Computed values

CsRb2Na15As6 (P31m)
functional: AM05
average volume per atom: 30 Å3/atom